{"compound": "a single Mo adatom on Cu(111) with Al in a quarter of its top layer", "method": "RPBE", "remark": "not checked against measurements; the added element's arrangement is assumed", "hopping diffusion barrier E_hop along the lowest-barrier direction [eV]": 0.052}
{"compound": "amorphous InGaZnO4 (a-InGaZnO4)", "system": "In atom (with a share of the trapped electrons; neighbours O at 2.08, 2.17 and 2.26 Å; nearest metal Ga at 2.64 Å; 1.57 Å from the defect) at an O vacancy holding one H (charge -1; as H on metal; the missing O was bonded to 1 In, 1 Ga and 1 Zn; nearest metals In at 1.6 Å, Ga at 1.7 Å, Zn at 2.5 Å, Zn at 2.7 Å and Ga at 3.7 Å)", "method": "HSE06 on r²SCAN geometries", "remark": "such values missed their lab check, which had only other elements; a learned potential made the glass; metals trap two of the electrons, and in HSE06 such forms are almost never as stable as charge +1", "quadrupole coupling constant C_Q of ¹¹⁵In [MHz]": 383, "quadrupolar asymmetry": 0.78}
{"compound": "isolated neutral Be–N diatomic system", "system": "lowest electronic state found", "method": "scalar-relativistic r²SCAN", "ε_HOMO(R = 1.2 Å) [eV]": -5.60, "ε_HOMO(R = 1.3 Å) [eV]": -5.95}
{"compound": "amorphous SiO2 with 4.1 OH per nm²", "system": "etch step (*O)3Si(OH) + HCOOH(g) → (*O)2Si(OCHO)(OH) + *OH (HCOOH breaking the Si-O back bond), at the Si that starts bonded to O at 1.59, O at 1.62, O at 1.64 and O at 1.65 Å, whose 1.62 Å bond breaks, 1.45 nm² cell", "method": "transition-state theory on RPBE//r²SCAN+rVV10", "remark": "r2SCAN+rVV10 missed its lab check on barriers; one patch of a glass that a learned potential made; one site of one small amorphous model; the saddle may be that of another motion; the surface is metastable, as it has a lower form", "log₁₀[r(1 Torr, 250 °C)/s⁻¹] for reaction from the gas phase (r per free site)": -11.4, "log₁₀[r(1 Torr, 600 °C)/s⁻¹] for reaction from the gas phase (r per free site)": -6.2, "log10(k/s⁻¹) for barrier crossing from the adsorbed state at 25 °C": -13.1, "log10(k/s⁻¹) for barrier crossing from the adsorbed state at 250 °C": -2.2, "log10(k/s⁻¹) for barrier crossing from the adsorbed state at 600 °C": 3.6}
{"compound": "Si2Ti", "space_group": "Fddd, No. 70", "system": "chromium on the titanium sublattice at the (001) stacking fault, with a shift of 1/4[110], axes b < a < c", "method": "DFT (r2SCAN)", "remark": "not checked against measurements", "ΔE_seg (site adjacent to the fault plane, nearest position, negative = segregation favored) [eV]": -0.037, "ΔE_seg (most favorable site near the fault, negative = segregation favored) [eV]": -0.057}
{"compound": "clean Ru(0001) surface", "system": "reaction RuO4 → RuO3* + O* at a full inhibitor layer of butyl(dimethylamino)dimethylsilane (bound by SiMe2(nBu)(NMe2) → SiC8H20N* + ½ H2; 1.9 per nm²), 1.57 nm² cell", "method": "r²SCAN+rVV10", "remark": "an unconfirmed saddle; the inhibitors move aside, over an unknown barrier", "shorter reacting Ru-O distance at the transition state [angstrom]": 2.01, "TS Ru···O distance, longer reacting contact [angstrom]": 2.30}
{"compound": "the gas-phase dissociative ionization e⁻ + ZrF4(NMe3) → ZrF3(NMe3) + F⁺ + 2 e⁻", "method": "r²SCAN-D4//ωB97X-D3(BJ)", "remark": "not checked against measurements", "thermodynamic energy threshold E_thr at 0 K [eV]": 24.27}
{"compound": "a-Ta2O5 with a surface OH coverage of 4.7 per nm²", "system": "reaction O-H* + HfCl4 → O-HfCl3* + HCl at a full inhibitor layer of butanethiol (bound by BuSH + OH* → C4H9S* + H2O; 3.1 per nm²), less one molecule per cell,, 1.27 nm² cell", "method": "HSE06-D3(BJ)//r²SCAN+rVV10", "remark": "not checked against measurements; an unconfirmed saddle; one patch of a glass that a learned potential made; the slab has a lower form", "TS energy relative to separated reactants [eV]": -1.18, "Ea from the adsorbed state [eV]": 0.87, "ΔETS = ETS(with inhibitor) − ETS(without inhibitor), best site on each surface [eV]": 0.38}
{"compound": "Si32C16O48H32 supercell representing OSG (SiCOH) with one CH2 bridge per three oxygen bridges", "system": "reaction Si-O + HCl → Si-Cl + H-O of one molecule with one Si-O bond, at one 1.63 Å bond picked for a low transition state, with the attacked Si bonded to 2 O and 2 C, and the leaving O to 2 Si at an angle of 134° to the bond", "method": "PBE0-D3(BJ) on r²SCAN+rVV10 geometries", "remark": "not checked against measurements; the glass is a bond-switching model", "initial-state energy (molecule next to the bond) referenced to the free gas and the bare glass [eV]": -0.46}
{"compound": "monoclinic O2Zr", "space_group": "P21/c, No. 14", "system": "O-H pair (O_i–H_i), in its lowest form at each charge", "method": "DFT (r2SCAN)", "remark": "the pair may not be bound; not checked against measurements", "relaxation volume for q = -3, EF at the VBM [Å³]": 11.9, "relaxation volume in charge state -3 with the Fermi level at the conduction band minimum [Å³]": 11.5, "rate of change of the formation energy with equibiaxial tensile strain in (001), charge -3, Fermi level at the top of the valence band [meV/%]": -87, "dE_f/dε (uniaxial stress ∥ [100], tensile ε > 0, q = -3, EF = E_VBM) [meV/%]": -135}
{"compound": "Mo", "space_group": "Im-3m, No. 229", "system": "freestanding 1.37 nm (111) film, 15 atomic layers, 300 K, current along [10-1]", "method": "DFT (r2SCAN)", "remark": "not checked against measurements", "ballistic electrical conductance per unit width with a rigid -0.2 eV shift of the Fermi level [G₀/nm]": 10.8, "ballistic electrical conductance per unit width with a rigid -0.1 eV shift of the Fermi level [G₀/nm]": 8.67, "ballistic electrical conductance per unit width with a rigid +0.1 eV shift of the Fermi level [G₀/nm]": 7.61, "ballistic electrical conductance per unit width with a rigid +0.2 eV shift of the Fermi level [G₀/nm]": 6.96}
{"compound": "gaseous GaH2(OSiMe3)", "system": "name: dihydrido(trimethylsiloxo)gallium", "method": "binary-encounter-Bethe (BEB) theory on Hartree-Fock orbitals with an ωB97M-V threshold", "remark": "not checked against measurements", "total ionisation cross section σ_ion for 10 eV electrons [Å²]": 0.0220, "total ionisation cross section σ_ion for 12 eV electrons [Å²]": 0.554, "total ionisation cross section σ_ion for 15 eV electrons [Å²]": 1.90, "total ionisation cross section σ_ion for 20 eV electrons [Å²]": 5.83, "total ionisation cross section σ_ion for 30 eV electrons [Å²]": 11.3, "total ionisation cross section σ_ion for 50 eV electrons [Å²]": 15.9}
{"compound": "dissociation of adsorbed Al(N(CH3)2)F into adsorbed Al(N(CH3)2) and adsorbed F on the Al-terminated Al3Ti(110) surface", "method": "RPBE//rev-vdW-DF2", "remark": "this method puts whole depositions too far uphill", "energy of reaction with all species adsorbed separately [eV]": 0.98}
{"compound": "clean W(110) surface", "system": "reaction Hf(NMe2)4 → C8H23HfN4* + H* (by C-H scission; Hf(NMe2)4 = tetrakis(dimethylamido)hafnium) at a full inhibitor layer of 1,3-dimethylimidazol-2-ylidene (bound by IMe → C5H7N2* + ½ H2; 3.4 per nm²), 1.48 nm² cell", "method": "r²SCAN+rVV10", "dTS(C–H), reacting atoms [angstrom]": 1.68, "dTS(H–W), reacting atoms [angstrom]": 1.86, "dTS(C–W), reacting atoms [angstrom]": 2.60}
{"compound": "delta-Ga3Ni5", "system": "with the a axis shorter than b", "method": "TASK", "remark": "not checked against measurements", "Fermi surface area (both spin channels included) [Å⁻²]": 23.7, "average Fermi velocity [×10⁵ m/s]": 4.63, "electronic density of states at the Fermi energy, N(EF) [states/(eV atom)]": 0.452}
{"compound": "interstitial In solute atom in hydrogen-containing amorphous silicon nitride (SiN:H, 20% H)", "system": "charge +3, Fermi level at mid-gap, mean over cells' lowest sites", "method": "HSE06 on r²SCAN geometries", "remark": "not checked against measurements; the glass is a bond-switching model; the guest binds to a flaw of the glass in some cells", "solution energy with a gas-phase In atom as reference [eV]": 2.43}
{"compound": "SnS monolayer (SnS structure type)", "system": "relaxed from a polar start", "method": "DFT (PBEsol)", "remark": "not checked against measurements", "calculated band gap [eV]": 1.24}
{"compound": "2H-AlN", "system": "Cl substitutional on N (ClN), charge -1, spin 1/2, about Cs symmetry, nucleus: N with 4 Al at 1.87 to 1.92 Å, 3.65 Å from the atom with the most spin, mean of 2 alike", "method": "r²SCAN on HSE06 geometries", "remark": "in a test radical the isotropic part was over 25% off the all-electron value", "¹⁴N isotropic hyperfine coupling constant [MHz]": 16.2, "¹⁴N anisotropic hyperfine constant b (A∥ = a + 2b) [MHz]": 1.30}
{"compound": "the N-terminated rock-salt TiN(111) / fcc Rh(111) junction", "system": "listed from the bottom up, matched at 7:9 surface cells, strained by up to 0.9%, each crystal's close-packed rows turned from the last one's by 19°", "method": "DFT (r2SCAN)", "remark": "an idealized interface", "interlayer spacing (between the lower TiN and the upper Rh) [Å]": 1.89, "d_min(N–Rh) across the lower TiN/upper Rh interface [angstrom]": 1.98, "d_min(Ti–Rh) across the lower TiN/upper Rh interface [angstrom]": 2.93}
{"compound": "4H-SiC", "space_group": "P63mc", "system": "Cl on C's site next to interstitial O, in its lowest form at each charge", "method": "hybrid DFT (HSE06)", "remark": "its two charges lie on unlike sites or axes; not checked against measurements", "trap level Et − Ev (+3/+1) [eV]": 0.59, "pressure coefficient of the (+3/+1) transition level relative to the valence band maximum [meV/GPa]": -6, "pressure coefficient of the (+3/+1) transition level relative to the conduction band, as depth below the CBM [meV/GPa]": 8}
{"compound": "hydroxylated α-Al2O3(0001), with 15.3 bridging OH per nm²", "system": "ordered monolayer of the aminosilane C14H16F17NSi (O-H* + R-SiMe2(NMe2) → O-SiMe2R* + HNMe2, R = 1H,1H,2H,2H-perfluorodecyl), 2.04 molecules per nm², 2 per cell", "method": "BEEF-vdW on rev-vdW-DF2 geometries", "remark": "this kind of calculation missed its lab check; such changes were mostly too negative", "coating-induced work function change Δφ from the vacuum level shift under flat-band conditions [eV]": 1.02}
{"compound": "gas-phase dissociative electron attachment e⁻ + RhCp(CO)(OH2) → Rh(CO)(OH2)⁻ + Cp", "method": "r²SCAN-D4//ωB97X-D3(BJ)", "remark": "not checked against measurements", "thermodynamic energy threshold E_thr at 0 K [eV]": 1.56}
{"compound": "gas-phase dissociation WO2(NEtMe)2 → WO2(NEtMe) + NEtMe", "method": "B2GP-PLYP-D3(BJ)//ωB97X-D3(BJ)", "remark": "not checked against measurements", "ΔE_diss(0 K) [eV]": 4.03}
{"compound": "Hf0.5Zr0.5O2 in the polar orthorhombic Pca2_1 structure with Al replacing 12.5% and Ge replacing 6.25% of the cations, charge-balanced by vacancies on 3.12% of the O sites", "system": "stress-free, one quasi-random Hf13Zr13Al4Ge2O62 cell, single domain, axis 1 the long one and 3 along the polarization as counted from fluorite", "method": "DFT (PBEsol)", "remark": "not checked against measurements; the polar phase is strongly distorted", "elastic stiffness C11 [GPa]": 239, "elastic stiffness C22 [GPa]": 310, "elastic stiffness C33 [GPa]": 297, "elastic stiffness C23 [GPa]": 115, "elastic stiffness C13 [GPa]": 67, "elastic stiffness C12 [GPa]": 98}